Computed values

Formula & Space group & System & Method & Result \\
\hline
Hg6Cd11SnSe6S12 & P1 & (101) surface & r2SCAN+rVV10 & surface energy 0.4 J/m² \\
thortveitite (Sc2Si2O7) & C2/m & F on O's site & the study of a defect (r2SCAN, against HSE06's band edges) & defect's formation energy in mid-gap, under the growth that favours it 0.09 eV \\